We ran ωB97M-V//ωB97X-D3(BJ) on the gas-phase protolysis MoHCp(CO)3 + HCOOH → Mo(HCOO)Cp(CO)3 + H2 (remark: this method missed its lab check on transition metals' reaction enthalpies) and found that its molar reaction enthalpy Δ<sub>r</sub>H at T = 298 K is 12.8 kJ mol⁻¹, its reaction Gibbs energy Δ<sub>r</sub>G at 100 °C and 1 bar is 31.8 kJ mol⁻¹, its reaction Gibbs energy Δ<sub>r</sub>G at 200 °C and 1 bar is 36.8 kJ mol⁻¹, its reaction Gibbs energy Δ<sub>r</sub>G at 300 °C and 1 bar is 41.4 kJ mol⁻¹ and its reaction Gibbs energy Δ<sub>r</sub>G at 400 °C and 1 bar is 45.8 kJ mol⁻¹.
We ran r2SCAN-D4//ωB97X-D3(BJ) on the gas-phase reaction Rh(Me-amd)(CO) + CH<sub>4</sub> → RhH(Me-amd)(CH<sub>3</sub>)(CO) (Me-amd: N,N'-dimethylacetamidinate) (remark: the same calculation in ωB97M-V missed its lab check on transition metals' reaction enthalpies) and found that its molar reaction enthalpy Δ<sub>r</sub>H at T = 298 K is -42.6 kJ mol⁻¹.
When the reaction ScCl<sub>3</sub>(g) + Si<sub>2</sub>Cl<sub>6</sub>(g) → Sc(SiCl<sub>3</sub>)Cl<sub>2</sub>(g) + SiCl<sub>4</sub>(g) is calculated with PBE0-D3(BJ)//ωB97X-D3(BJ) (remark: not checked against measurements; an atom bridges the metal and another atom in the product), the molar reaction enthalpy Δ<sub>r</sub>H at T = 298 K is 60.4 kJ mol⁻¹.
We ran r2SCAN-D4//ωB97X-D3(BJ) on the gas-phase insertion MoCp2Cl2 + SiCl2 → Mo(SiCl3)Cp2Cl (remark: the same calculation in ωB97M-V missed its lab check on transition metals' reaction enthalpies) and found that its molar reaction enthalpy Δ<sub>r</sub>H at T = 298 K is -253.1 kJ mol⁻¹.
When the gas-phase oxidative addition of H<sub>2</sub>O to the iridium complex Ir(hfac)(CO), yielding IrH(hfac)(OH)(CO) (hfac: hexafluoroacetylacetonate) is calculated with r2SCAN-D4//ωB97X-D3(BJ) (remark: the same calculation in ωB97M-V missed its lab check on transition metals' reaction enthalpies), the molar reaction enthalpy Δ<sub>r</sub>H at T = 298 K is -134.1 kJ mol⁻¹.
When the gas-phase oxidative addition Ir(CH2CHCH2)(CO)2 + SiH2Cl2 → Ir(CH2CHCH2)(SiH2Cl)Cl(CO)2 is calculated with ωB97M-V//ωB97X-D3(BJ) (remark: this method missed its lab check on transition metals' reaction enthalpies; the path may end in a higher isomer of the product), the molar reaction enthalpy Δ<sub>r</sub>H at T = 298 K is -44.4 kJ mol⁻¹, the reaction Gibbs energy Δ<sub>r</sub>G at 100 °C and 1 bar is 23.8 kJ mol⁻¹, the reaction Gibbs energy Δ<sub>r</sub>G at 200 °C and 1 bar is 42.6 kJ mol⁻¹, the reaction Gibbs energy Δ<sub>r</sub>G at 300 °C and 1 bar is 61.3 kJ mol⁻¹ and the reaction Gibbs energy Δ<sub>r</sub>G at 400 °C and 1 bar is 79.9 kJ mol⁻¹.
We ran r2SCAN-D4//ωB97X-D3(BJ) on the W(CH<sub>2</sub>)(CH<sub>3</sub>)<sub>5</sub> + H<sub>2</sub>O abstraction channel of the gas-phase W(CH<sub>3</sub>)<sub>6</sub> + OH reaction (remark: the same calculation in ωB97M-V missed its lab check on transition metals' reaction enthalpies; a species has a lower, rearranged form) and found that its molar reaction enthalpy Δ<sub>r</sub>H at T = 298 K is -92.3 kJ mol⁻¹.
We ran r2SCAN-D4//ωB97X-D3(BJ) on the gas-phase protolysis Al(CH3)2Cl + (CH3)2NNH2 → Al(CH3N(CH3)NH)(CH3)Cl + CH4 and found that its molar reaction enthalpy Δ<sub>r</sub>H at T = 298 K is -116.0 kJ mol⁻¹.
We ran ωB97M-V//ωB97X-D3(BJ) on the gas-phase proton-transfer reaction MoF<sub>5</sub> + H<sub>2</sub>O<sub>2</sub> → Mo(OOH)F<sub>4</sub> + HF (remark: this method missed its lab check on transition metals' reaction enthalpies) and found that its molar reaction enthalpy Δ<sub>r</sub>H at T = 298 K is -13.0 kJ mol⁻¹, its reaction Gibbs energy Δ<sub>r</sub>G at 100 °C and 1 bar is -1.8 kJ mol⁻¹, its reaction Gibbs energy Δ<sub>r</sub>G at 200 °C and 1 bar is 0.6 kJ mol⁻¹, its reaction Gibbs energy Δ<sub>r</sub>G at 300 °C and 1 bar is 2.8 kJ mol⁻¹ and its reaction Gibbs energy Δ<sub>r</sub>G at 400 °C and 1 bar is 4.8 kJ mol⁻¹.
When the gas-phase ligand exchange SnCl2 + SiF4 → SnClF + SiClF3 is calculated with PBE0-D3(BJ)//ωB97X-D3(BJ) (remark: not checked against measurements), the molar reaction enthalpy Δ<sub>r</sub>H at T = 298 K is 76.3 kJ mol⁻¹.
When the gas-phase abstraction by O from Co(acetylacetonate)2, giving Co(CH<sub>3</sub>C(O)CHC(CH<sub>2</sub>)O)(acetylacetonate) + OH (acac: acetylacetonate) is calculated with r2SCAN-D4//ωB97X-D3(BJ) (remark: the same calculation in ωB97M-V missed its lab check on transition metals' reaction enthalpies), the molar reaction enthalpy Δ<sub>r</sub>H at T = 298 K is -67.8 kJ mol⁻¹.
When the gas-phase oxidative addition RhCp + Cl2 → RhCpCl2 is calculated with PBE0-D3(BJ)//ωB97X-D3(BJ) (remark: the same calculation in ωB97M-V missed its lab check on transition metals' reaction enthalpies), the molar reaction enthalpy Δ<sub>r</sub>H at T = 298 K is -432.0 kJ mol⁻¹.
We ran PW6B95-D3(BJ)//ωB97X-D3(BJ) on the gas-phase oxidative-addition pathway from Rh(CH<sub>2</sub>CHCH<sub>2</sub>)(CO) + H<sub>2</sub>S to RhH(CH<sub>2</sub>CHCH<sub>2</sub>)(SH)(CO) (remark: the same calculation in ωB97M-V missed its lab check on transition metals' reaction enthalpies) and found that its molar reaction enthalpy Δ<sub>r</sub>H at T = 298 K is -82.2 kJ mol⁻¹.
When the protolytic cleavage of a ligand from Ga(CH<sub>3</sub>)<sub>3</sub> by (CH<sub>3</sub>)<sub>3</sub>CNH<sub>2</sub> yielding Ga((CH<sub>3</sub>)<sub>3</sub>CNH)(CH<sub>3</sub>)<sub>2</sub> and CH<sub>4</sub> in the gas phase is calculated with r2SCAN-D4//ωB97X-D3(BJ), the molar reaction enthalpy Δ<sub>r</sub>H at T = 298 K is -69.3 kJ mol⁻¹.
When the gas-phase proton-transfer reaction SiHFI<sub>2</sub> + HF → SiF<sub>2</sub>I<sub>2</sub> + H<sub>2</sub> is calculated with PBE0-D3(BJ)//ωB97X-D3(BJ), the molar reaction enthalpy Δ<sub>r</sub>H at T = 298 K is -119.5 kJ mol⁻¹.
When the gas-phase ligand exchange Cu(acac)2 + AlI3 → Cu(acac)I + Al(acac)I2 (acac: acetylacetonate) is calculated with ωB97M-V//ωB97X-D3(BJ) (remark: not checked against measurements), the molar reaction enthalpy Δ<sub>r</sub>H at T = 298 K is -144.5 kJ mol⁻¹, the reaction Gibbs energy Δ<sub>r</sub>G at 100 °C and 1 bar is -148.1 kJ mol⁻¹, the reaction Gibbs energy Δ<sub>r</sub>G at 200 °C and 1 bar is -149.1 kJ mol⁻¹, the reaction Gibbs energy Δ<sub>r</sub>G at 300 °C and 1 bar is -149.9 kJ mol⁻¹ and the reaction Gibbs energy Δ<sub>r</sub>G at 400 °C and 1 bar is -150.8 kJ mol⁻¹.